r2SCAN+rVV10 run on polar orthorhombic ZrO2 (space group Pca2_1) with 6.25% of the cations replaced by La and 6.25% by Ta, (001) film, -2% biaxial strain, Zr28La2Ta2O64 SQS cell, homogeneous polarization switching via Pbcm with O crossing the cation planes finished: mean travel of the anions relative to the cations = 0.708 Å, effective charge of an anion over its travel = -1.96 e
LAK on r2SCAN geometries run on a-In–Ga–Zn–O with cation ratio In:Ga:Zn = 3:1:1, In atom (bonded to 4 O and 1 H; to 5 O without the defect; 1.83 Å from the defect) at an O vacancy holding two H (charge 0; as two H on metals; the missing O was bonded to 4 In; nearest metals In at 2.1 Å, In at 2.2 Å, In at 2.4 Å, In at 2.6 Å and In at 3.8 Å) (remark: such values missed their lab check, which had only other elements; a learned potential made the glass; the structure isn't a minimum in HSE06) finished: quadrupole coupling C_Q of ¹¹⁵In = 245 MHz
r2SCAN run on Ge on Si's site near the interface of SiO2 on Si0.75Ge0.25(001) strained to Si, at a depth of 5.8 Å in amorphous SiO2 from interface 1, 4-fold coordinated by O (remark: one site in one model; shallow levels aren't counted) finished: stable charge across the gap of Si0.75Ge0.25 = 0.00 e
LC-ωPBE-D3(BJ)/SMD//B3LYP-D4 run on the aqueous cleavage of the Zr-N bond of Zr(OH)3-NH2 (a cluster model of the oxidised surface of a nitride of Zr) by acid hydrolysis with H3O⁺, 3 further explicit waters, etchant at 1 mol/L, hydrolysis (remark: this method missed its lab check; includes the metal's uptake of water; the metal may hold too few waters) finished: Gibbs energy of the transition state relative to the separated reactants (Zr-N breaks and H transfer, 25 °C) = -67.9 kJ/mol, Gibbs energy of the product complex relative to the separated reactants (25 °C) = -129.2 kJ/mol
rev-vdW-DF2 run on adlayer of NiCp on Ni/Si-terminated NiSi(010) (axes b < a < c), surface cell area 1.73 nm² finished: work function (2.3 per nm²) = 4.12 eV, mean Bader charge per adsorbate (2.3 per nm²) = -0.46 e, work function (2.9 per nm²) = 4.09 eV, mean Bader charge per adsorbate (2.9 per nm²) = -0.45 e, work function (3.5 per nm²) = 4.21 eV, mean Bader charge per adsorbate (3.5 per nm²) = -0.42 e
r2SCAN run on amorphous gallium zinc oxide with an atomic Ga:Zn ratio of 2:1, O atom (bonded to 1 Ga and 2 Zn; 3.98 Å from the defect) at interstitial H (charge +1; as a hydroxyl; nearest metals Ga at 2.4 Å, Zn at 2.5 Å, Ga at 2.5 Å, Ga at 2.6 Å and Zn at 3.3 Å) (remark: not checked against measurements; a learned potential made the glass; without the cell's charged background, about 0.2 eV higher per unit of positive charge; with the core hole its sign may differ) finished: initial-state O 1s binding-energy shift (relative to its element's mean in the defect-free film) = -0.46 eV, initial-state O 1s binding-energy shift (relative to the same atom without the defect) = 0.05 eV
rev-vdW-DF2//r2SCAN+rVV10 run on Mo(CO)6 on a free-standing WS2 monolayer, non-dissociative adsorption, θ = 0.72 nm⁻² (remark: not checked against measurements) finished: adsorption energy (negative if bound) = -0.33 eV
LAK on r2SCAN geometries run on a-In–Ga–Zn–O with cation ratio In:Ga:Zn = 2:1:3, Zn atom (bonded to 4 O; 3.94 Å from the defect) at interstitial H (charge -1; as H on metal; nearest metals Zn at 1.7 Å, Zn at 1.8 Å, Zn at 1.9 Å, Ga at 3.5 Å and In at 3.5 Å) (remark: such values missed their lab check; a learned potential made the glass; usually not the lowest form at this charge; includes a lasting rearrangement of the glass) finished: quadrupole coupling C_Q of ⁶⁷Zn = -21.0 MHz
r2SCAN run on wurtzite GaN in P63mc, Mn on Ga's site next to Si on Ga's site, charge +1, Cs symmetry, local vibrational mode: the highest of 8, mainly a stretch of N-Si finished: share of the mode's kinetic energy (on an N 1.75 Å from the defect's Si) = 0.69, share of the mode's kinetic energy (on the defect's Si) = 0.21, angle of the motion from the c axis (for the defect's Si) = 1 degrees
HSE06//r2SCAN+rVV10 run on initially bare rutile SnO2(110), after replacing 3.1 O per nm² by S, reaction O(surface) + 1/2 S2(g) → S(surface) + 1/2 O2(g), 1.29 nm² surface cell (remark: not checked against measurements; sensitive to the slab's thickness) finished: mean reaction energy (from zero up to this coverage) = 1.12 eV
r2SCAN run on amorphous In-Zn oxide (In:Zn = 1:2), In atom (neighbours O at 2.11, 2.11, 2.14 and 2.19 Å; H at 1.88 Å; nearest metal Zn at 2.88 Å; 1.88 Å from the defect) at interstitial H (charge -1; as H on metal; nearest metals In at 1.9 Å, Zn at 2.0 Å, In at 2.2 Å, In at 3.2 Å and In at 3.2 Å) (remark: not checked against measurements; a learned potential made the glass; usually not the lowest form at this charge; without the cell's charged background, about 0.2 eV higher per unit of positive charge; with the core hole its sign may differ) finished: initial-state In 1s binding-energy shift (relative to its element's mean in the defect-free film) = -0.01 eV, initial-state In 1s binding-energy shift (relative to the same atom without the defect) = 0.11 eV
HSE06 on r2SCAN geometries run on amorphous indium zinc oxide with an atomic In:Zn ratio of 2:1, O atom (bonded to 3 In and 1 Zn at 1.97 to 2.23 Å), defect-free quenched configuration #3 (remark: such values missed their lab check; a learned potential made the glass; the sign means little, as η is near 1) finished: quadrupole coupling C_Q of ¹⁷O = 2.38 MHz
HSE06 run on ordered Hf0.5Zr0.5O2 in Pc, monoclinic, La_Zr–Sc_Hf complex, polar orthorhombic phase, Hf and Zr in alternate (001) planes, charge -1, spin 1/2, about C1 symmetry, nucleus: O with 1 Zr at 2.11 Å, 2 Hf at 2.13 to 2.25 Å and 1 La at 2.46 Å, 4.68 Å from the atom with the most spin (remark: this charge is never the stable one) finished: principal ¹⁷O hyperfine value (smallest in size) = -0.97 MHz, principal ¹⁷O hyperfine value (middle in size) = -0.98 MHz, principal ¹⁷O hyperfine value (largest in size) = -8.16 MHz, core-polarization part of the isotropic ¹⁷O hyperfine coupling = 1.99 MHz
HSE06 on r2SCAN geometries run on amorphous In-Ga-Zn oxide (In:Ga:Zn = 1:4:1), In atom (with a share of the trapped electrons; neighbours O at 2.07, 2.19, 2.24 and 2.32 Å; nearest metal Ga at 2.61 Å; 3.93 Å from the defect) at interstitial H (charge -1; as a hydroxyl; nearest metals Ga at 2.3 Å, Ga at 2.4 Å, Ga at 2.6 Å, Ga at 2.7 Å and Ga at 2.8 Å) (remark: such values missed their lab check, which had only other elements; a learned potential made the glass; metals trap two of the electrons, and in HSE06 such forms are almost never as stable as charge +1; includes a lasting rearrangement of the glass) finished: quadrupole coupling C_Q of ¹¹⁵In = 236 MHz, field-gradient asymmetry η = 0.86
r2SCAN+rVV10 run on ZrSSe over ZrS2 (S, Zr and Se planes from the bottom up) under AbC AcB-to-AbC BaC sliding, stacking written from the bottom layer up, anion sites capitalized, lattice mismatch fully accommodated by strain (remark: not checked against measurements) finished: lattice constant = 3.704 Å, biaxial strain of the ZrS2 layer = 0.74 %, biaxial strain of the ZrSSe (S-Zr-Se from the bottom) layer = -0.78 %, magnitude of the electrostatic potential step across a lone ZrSSe layer on this lattice = 0.057 V, change in the electrostatic potential step (vacuum above minus below) = -38.5 mV, switchable 2D polarization (half the magnitude of the change in the vertical dipole per area) = 0.171 pC/m
HSE06 ΔSCF on r2SCAN+rVV10 geometries run on a-SiO2 terminated by OSi(CH3)3 (2.1 nm⁻²) and OH (2.1 nm⁻²), Hf atom (bonded to 4 Br, and to 2 O of the surface) of intact adsorbed HfBr4, adsorbed at an areal density of 0.69/nm² (remark: its lab check passed, but had no case like this; one small patch, and a learned potential made the glass; the surface is metastable, as it has a lower form; its calibration, in a metal, may not carry over; less sure for a transition metal in a compound) finished: core-level Hf 4f7/2 binding energy (from the vacuum level of the adsorbate-free surface, calibrated to one measured line) = 22.00 eV
r2SCAN run on cubic Si in Fd-3m, cubic, undissociated screw dislocation with interstitial He at its core,, Burgers vector 1/2⟨110⟩, line along ⟨110⟩, core structure: glide set, reconstructed with a double period, one defect per 15.4 Å of line finished: distance from He to its nearest atom (at the core, charge 0) = 2.68 Å, Löwdin charge of He (at the core, charge 0) = 0.04 e, distance of its best site from the core's centre (charge 0) = 2.0 Å, excess Voronoi volume of its best site in the clean core (charge 0) = 2.8 %
r2SCAN ΔSCF run on monoclinic HfO2, Ba_Hf–W_Hf complex, charge 0, atom: O with 1 W at 1.84 Å, 1 Hf at 2.23 Å and 1 Ba at 2.59 Å, 1.8 Å from the defect (remark: such values missed their lab check) finished: core-level O 1s binding-energy shift (relative to the same site in the perfect crystal) = 0.45 eV, core-level O 1s binding-energy shift (relative to the mean over O's sites in the perfect crystal) = 0.20 eV, initial-state part of the O 1s shift (relative to the same site in the perfect crystal) = 0.96 eV, final-state (screening) part of the O 1s shift (relative to the same site in the perfect crystal) = -0.51 eV
RPBE run on interfacial diffusion of Ga at the Rh(111)/α-Al2O3(0001) coincidence interface with Al termination, 3:1 supercell match, relative rotation 30°, with the strain (-2.2% and -2.2%) applied to Al2O3 (remark: the same calculation in r2SCAN missed its lab check; an idealized interface; the cell's two interfaces act on each other across the thin layer) finished: segregation energy from its most stable site in bulk Rh (negative if bound) = -0.29 eV
rev-vdW-DF2//r2SCAN+rVV10 run on germanium (100)-(2×1) surface, dimer dangling bonds each saturated by one H, reaction Ge-H* + SiH(NMe2)3 → Ge-SiH(NMe2)2* + HNMe2 (ligand exchange on a hydrogen-ended surface), 1.28 nm² surface cell (remark: not checked against measurements) finished: adsorption energy before reaction (negative if bound) = -0.51 eV, reaction energy (from the separated reactants to the separated products) = -0.08 eV, reaction energy (from the separated reactants to the adsorbed products, before desorption) = 0.02 eV
r2SCAN on r2SCAN+rVV10 geometries run on Ga2O3 glass, reaction Ga-O + H2S → Ga-SH + H-O of one molecule with one Ga-O bond, for one representative 1.85 Å Ga–O bond, attacked Ga coordinated by 5 O, leaving O by 2 Ga, Ga–O–Ga angle 126° (remark: not checked against measurements; a learned potential made the glass; other bonds change too; the search is unsure in glasses with a metal) finished: energy of the molecule beside the bond before it reacts (relative to the free gas and the empty glass) = 1.93 eV
r2SCAN+rVV10 run on hydroxylated monoclinic ZrO2(-111) surface (4.5 bridging OH/nm²), C atom (bonded to H, 2 C and Co; one of 5 alike) of intact adsorbed CoCp(CO)2, adsorbed at an areal density of 0.75/nm² finished: bond length C-H = 1.08 Å, shortest bond length C-C = 1.41 Å, longest bond length C-C = 1.43 Å, bond length C-Co = 2.09 Å, height above the adsorbate-free surface's top heavy atom = 4.2 Å
ωB97M-V/SMD//B3LYP-D4 run on second transition state in the aqueous cleavage of the Si-O bond of Si(OH)3-OH by water (helped by NH4⁺), 3 further explicit waters, etchant at 1 mol/L, associative path; at this point: Si-O breaks and H transfer finished: Si-O Wiberg bond order (bond to the leaving group) = 0.42, intrinsic atomic orbital charge on the central Si = 1.88 e, intrinsic atomic orbital charge on the leaving O = -0.77 e
r2SCAN ΔSCF on r2SCAN+rVV10 geometries run on amorphous InGaZnO4 with 6.9 OH per nm², C atom (in C6H16HfN2; bonded to 3 H and C; 0.6 Å below the adsorbate-free surface's top heavy atom) of the adsorbed product of the step O-H* + O-Hf(NEtMe)3* → (O)2Hf(NEtMe)2* + HNEtMe (earlier: Hf(NEtMe)4 binds at O-H and loses NEtMe as HNEtMe), coverage 0.86 per nm² (remark: not checked against measurements; one small patch, and a learned potential made the glass; the surface is metastable, as it has a lower form; the product may have lower forms) finished: core-level C 1s binding-energy shift (relative to C bonded to 3 H and C in gaseous Hf(NEtMe)4) = -0.53 eV, initial-state part of the C 1s shift (relative to C bonded to 3 H and C in gaseous Hf(NEtMe)4) = 0.58 eV, final-state (screening) part of the C 1s shift (relative to C bonded to 3 H and C in gaseous Hf(NEtMe)4) = -1.11 eV
r2SCAN+rVV10 run on freestanding (111)-oriented ZrO2 thin film 6 cation layers thick, cut from the ferroelectric orthorhombic Pca2_1 phase, polar axis c, with 1 × (OH⁻ added on the positive face and H⁺ added on the negative face), doped with 1 La for Zr and 1 interstitial H per 46 Å² cell, dopants in the outermost cation layer at the polarization's positive face (remark: not checked against measurements) finished: solution energy (taking up hexagonal La2O3 and H2O and giving off monoclinic ZrO2) = -2.079 eV per La
DD-r2SCAN run on HfSiO4 in I41/amd, La on Hf's site next to P on Si's site, in its lowest form at each charge (remark: not checked against measurements) finished: relaxation volume (charge 0) = 15.8 Å³, slope of the formation energy with tensile biaxial strain in the (001) plane (charge 0) = -387 meV/%, slope of the formation energy with tensile strain under uniaxial stress along [100] (charge 0, minimum over orientations) = -185 meV/%, slope of the formation energy with tensile strain under uniaxial stress along [100] (charge 0, maximum over orientations) = -182 meV/%
HSE06-D3(BJ)//r2SCAN+rVV10 run on F/Si0.5Ge0.5(100)-(2×1) at a coverage of one F on each dimer atom, etch step (*Ge)(*Si)GeF2 + HF(g) → (*Ge)GeF3 + *SiH (HF breaking the Ge-Si back bond; once the site has reacted with 1 F2), at the Ge (initially F 1.72/1.78 Å, Si 2.40 Å, Ge 2.43 Å) where the 2.40 Å bond breaks, 1.22 nm² cell area (remark: its k-points omit Γ, so the gap may be too wide; one random arrangement of the alloy) finished: calculated gap of the thin slab with its surface states (before the step) = 1.91 eV, highest occupied level of the slab (before the step, relative to vacuum) = -7.36 eV, lowest unoccupied level of the slab (before the step, relative to vacuum) = -5.45 eV, calculated gap of the thin slab with its surface states (at the transition state) = 1.67 eV, calculated gap of the thin slab with its surface states (with the products adsorbed) = 2.04 eV
r2SCAN+rVV10//rev-vdW-DF2 run on reaction SiH3N(CH3)2* → N(CH3)2* + SiH3* on Si-terminated Mo3Si(110) precovered with 3.7 N(CH3)2 per nm², surface cell area 1.35 nm² (remark: the same calculation in rev-vdW-DF2 missed its lab check on clean surfaces' barriers; the layer rearranges into a higher form than its reference, and a lower one may exist; the search may have missed a lower arrangement of the layer; any barrier to entering the layer is left out) finished: energy of the transition state relative to the gas-phase reactant = -0.23 eV
r2SCAN run on zinc-blende BP in F-43m, F on P's site, charge -1, 1 unpaired electron, F relaxed off the site finished: distance from F to B (the nearest B among the neighbors of F and of its starting site) = 1.41 Å, stretching force constant between F and B (the nearest B among the neighbors of F and of its starting site) = 19.8 eV/Å², distance from F to B (the 2nd to 4th nearest B among the neighbors of F and of its starting site) = 2.51 Å, stretching force constant between F and B (the 2nd to 4th nearest B among the neighbors of F and of its starting site) = 1.1 eV/Å²
DLPNO-CCSD(T)/CBS//B3LYP-D4 plus ωB97M-V/SMD solvation run on breaking of the Si-O bond in a cluster model of SiO2, SiF3-OSiH3, by aqueous H2O2 along a pathway that preserves the latter's O-O bond, explicit solvation by 3 further H2O, 1 mol dm⁻³ etchant, associative mechanism as an alternative to the lowest route found (remark: this method missed its lab check) finished: Gibbs energy barrier at 25 °C (largest rise from the reactants or any minimum reached first) = 80.0 kJ/mol
HSE06 run on bixbyite In2O3 in Ia-3, interstitial H next to interstitial O, net spin 0 μB at charge +1 and 1 μB at charge 0, in a metastable form at charge +1 (remark: a lower electronic state was found; one charge is never the lowest (negative U); such values missed their lab check) finished: relaxation energy (charge +1, from the geometry of charge 0) = 2.53 eV
binary-encounter-Bethe (BEB) theory on G0W0 levels//ωB97X-D3(BJ) run on gaseous ZrF4(thf), name: tetrafluoro(tetrahydrofuran)zirconium (remark: not checked against measurements) finished: electron-impact ionization rate coefficient (Maxwellian electrons, kT = 2 eV) = 1.2e-16 m³/s, electron-impact ionization rate coefficient (Maxwellian electrons, kT = 3 eV) = 1.6e-15 m³/s, electron-impact ionization rate coefficient (Maxwellian electrons, kT = 5 eV) = 1.5e-14 m³/s, electron-impact ionization rate coefficient (Maxwellian electrons, kT = 10 eV) = 1e-13 m³/s